Computed values

Calculations on Heusler Pd2MnAl in Fm-3m with r²SCAN yield a minimum Pd–Al interatomic distance of 2.66 Å and a minimum Pd–Mn interatomic distance of 2.66 Å. With r²SCAN, we obtain for terbium rhodium germanide (Tb<sub>5</sub>Rh<sub>4</sub>Ge<sub>10</sub>) in P4/mbm, #127 a formation energy of -0.87 eV atom⁻¹. With r²SCAN, we obtain for Mg3Ru2ZnSn3 in P-62m a mean interband ε″ (800–2500 nm) of 24. Calculations on C<sub>26</sub>H<sub>20</sub>N<sub>2</sub>O<sub>2</sub>S<sub>4</sub> in P-1, #2 with r2SCAN+rVV10 yield a N 2p orbital occupancy per atom of 3.1, an occupied N 2p band center relative to the valence band maximum of -6.61 eV, a S 3p orbital occupancy per atom of 4.0 and an occupied S 3p band center relative to the valence band maximum of -3.15 eV. With r2SCAN+rVV10, we obtain for titanium tin fluoride (TiSnF<sub>6</sub>) in P2/c, #13 a calculated min. direct gap (incl. SOC) of 3.25 eV. Calculations on Ba<sub>2</sub>InSbO in P2<sub>1</sub>/m, #11 with r2SCAN+SOC yield a bandgap (r2SCAN, SOC included) of 0.38 eV. Calculations on NaGdTeS in R3m, #160 with r2SCAN+rVV10 yield a calculated E<sub>g</sub> of 1.55 eV. Calculations on titanium cobalt germanide (TiCoGe<sub>2</sub>) in Pbam, #55 with r²SCAN yield a formation energy of -0.40 eV atom⁻¹. Calculations on intermetallic VMoNi in P4/nmm, #129 with r²SCAN yield a worst-axis ρ<sub>0λ</sub> of 12.5 ×10⁻¹⁶ Ω m². With r²SCAN, we obtain for intermetallic La<sub>4</sub>Ir<sub>3</sub> in I-43d, #220 a minimum La–Ir interatomic distance of 2.87 Å. With r²SCAN, we obtain for lanthanum tin boride (LaSnB<sub>12</sub>) in Fm-3m, #225 an average volume per atom of 10.4 Å3/atom. Calculations on Ca<sub>3</sub>SeS<sub>2</sub> in P-3m1, #164 with r²SCAN yield an electron effective mass in the ab plane of 0.42 m_e and an electron effective mass along [001] of 0.43 m_e. With r2SCAN+rVV10, we obtain for C15H10AgN5O4 in P21, #4 an a-axis electron effective mass of 3.5 m_e and an electron effective mass along b of 7.4 m_e. Calculations on radium cadmium antimonide (RaCd<sub>2</sub>Sb<sub>2</sub>) in P-3m1, #164 with r2SCAN+rVV10 yield an E<sub>hull</sub> of 9 meV/atom, a cohesive energy E<sub>c</sub> of 2.61 eV atom⁻¹, a density ρ of 6.90 g/cm^3 and a formation energy per atom including spin-orbit coupling of -0.628 eV atom⁻¹. With r²SCAN, we obtain for intermetallic Ti<sub>3</sub>Nb<sub>4</sub>Mo<sub>2</sub> in C2/m, #12 a ħω_p (intraband, unscreened) of 4.32 eV, a minimum Drude plasma frequency over polarization directions of 3.25 eV, a lowest plasmon energy of 10.63 eV, a plasmonic quality factor −ε<sub>1</sub>/ε<sub>2</sub> at 633 nm of 0.17, a percentage of solar radiation absorbed by an opaque slab of 33 % and a T<sub>lum</sub> (film thickness 10 nm) of 17 %. With r²SCAN, we obtain for RbAgIrF6 in C2 an electric field gradient V<sub>zz</sub> at Rb of -1.63 ×10²¹ V/m², a η of the EFG at Rb of 0.15, a size of the Rb NMR quadrupolar coupling C<sub>Q</sub> of 5.27 MHz, a highest nuclear quadrupole resonance frequency of rubidium of 2.65 MHz, an electric field gradient V<sub>zz</sub> at Ag of 6.28 ×10²¹ V/m² and a η of the EFG at Ag of 0.38. Calculations on intermetallic YRh<sub>5</sub>In<sub>4</sub> in P4/mmm, #123 with r²SCAN yield a minimum Rh–In interatomic distance of 2.78 Å and a minimum Y–Rh interatomic distance of 2.90 Å. Calculations on V3W(PO4)6 in P1 with r2SCAN+U yield an effective mass of holes at an angle of 2° to [110] of 18 m_e and a m* of holes at 8° from the normal to (001) of 36 m_e. With r²SCAN, we obtain for CaAg2Ga in Pnma an average QTAIM atomic volume of Ca of 14.5 Å3, an average QTAIM atomic volume of Ag of 24.6 Å3 and an average QTAIM atomic volume of Ga of 19.3 Å3. With r2SCAN+rVV10 shifted to the HSE06 gap, we obtain for rubidium scandium titanium sulfide (Rb<sub>2</sub>Sc<sub>2</sub>TiS<sub>6</sub>) in C2/m, #12 a calculated offset of the absorption onset above the band gap of 0.37 eV, a direct-transition absorption onset at α = 10 × 10⁴ cm⁻¹ of 2.41 eV, a direct absorption coefficient at 589 nm of 0.00 per μm and a η<sub>max</sub> of an ideal 0.5 μm thick solar cell (direct transitions only) of 13.3 %. With r²SCAN, we obtain for calcium copper arsenide (Ca<sub>2</sub>CuAs<sub>2</sub>) in C2/m, #12 a density of states at the Fermi energy of 0.066 per eV per atom. With r²SCAN, we obtain for cobalt palladium phosphide (Co<sub>2</sub>PdP) in Cmcm, #63 a shear modulus μ of 75.2 GPa, an elastic modulus of 200 GPa, a Poisson ratio (ν) of 0.33, a density ρ of 8.94 g/cm^3, a bulk modulus B of 192 GPa and a universal anisotropic index of 0.58. Calculations on NiSiAsP2 in Cm with r²SCAN yield a Ni 3d contribution to N(E<sub>F</sub>) in states per eV per Ni atom of 0.50, a Si 3p contribution to N(E<sub>F</sub>) in states per eV per Si atom of 0.086, an As 4s contribution to N(E<sub>F</sub>) in states per eV per As atom of 0.091, an As 4p contribution to N(E<sub>F</sub>) in states per eV per As atom of 0.17 and a P 3p contribution to N(E<sub>F</sub>) in states per eV per P atom of 0.18. Calculations on MgCdSi2As4 in I-4 with r²SCAN yield a mean Bader charge on magnesium atoms of 1.60 e, a mean Bader charge on cadmium atoms of 0.57 e, a mean Bader charge on silicon atoms of 1.36 e and a mean Bader charge on arsenic atoms of -1.22 e.